| formula | symmetry | case | method | result |
|---|---|---|---|---|
| cubic carbon | Fd-3m | ε_biax = +1.2% in the (001) plane | PBE | strain energy Es 5.683 meV per atom; ⟨σ∥⟩ (tension positive) 12.70 GPa |
| ordered SnS1.25Se0.75 | - | sheet, uniaxial ΔL/L0 = +0.5% along the in-plane direction orthogonal to a shortest lattice vector | PET-OMAD-S (machine-learned potential) | strain energy Es 0.192 meV per atom; σ2D (uniaxial, tensile positive) 0.304 N/m |